First-principles data

With r2SCAN, we obtain for Ca3Ag2Sn (P4/mmm) a states at the Fermi level per eV per atom of its element (Ca 3d) of 0.49, a states at the Fermi level per eV per atom of its element (Ag 4d) of 0.023, a states at the Fermi level per eV per atom of its element (Sn 5s) of 0.031 and a states at the Fermi level per eV per atom of its element (Sn 5p) of 0.39.
With r2SCAN+U, we obtain for orthoferrite TbFeO₃ a net moment without 4f moments of 0.00 μB per formula unit.
Calculations on Ti₂W₂Mn (I4/mmm, #139) with r2SCAN yield a shear modulus of 75.1 GPa, a Young's modulus of 194 GPa, a Poisson ratio of 0.29, a density of 11.1 g/cm³, a hydrostatic bulk modulus of 153 GPa and a universal anisotropy index of 0.07.
With r2SCAN, we obtain for Ba2Ag2In3 (C2/m) an electrons per atom (filled shells, Ba 5p) of 6.0, a band centre from the Fermi level (filled shells, Ba 5p) of -14.25 eV, an electrons per atom (filled shells, Ag 4d) of 9.8, a band centre from the Fermi level (filled shells, Ag 4d) of -5.14 eV, an electrons per atom (filled shells, In 5s) of 1.4 and a band centre from the Fermi level (filled shells, In 5s) of -5.39 eV.
Calculations on Hf₃RhIr₂ (P4/mmm, #123) with r2SCAN yield a shear modulus of 52.6 GPa, a Young's modulus of 146 GPa, a Poisson ratio of 0.38, a density of 16.3 g/cm³, a hydrostatic bulk modulus of 210 GPa and a universal anisotropy index of 1.8.
With r2SCAN, we obtain for NaSr2AcF8 (Pmmm) an electron mass (along a) of 0.50 m_e, an electron mass (along b) of 0.54 m_e and an electron mass (along c) of 0.56 m_e.
With r2SCAN+rVV10, we obtain for Fr2LiNbS4 (P-1) a theoretical least direct gap of 2.88 eV, a theoretical band gap with spin-orbit coupling of 2.77 eV and a theoretical least direct gap with spin-orbit coupling of 2.88 eV.
With r2SCAN, we obtain for CaAg₂ (Cmcm, #63) a width of hyperbolic range of 0.00 eV and a mean interband ε2 from 800 to 2500 nm of 37.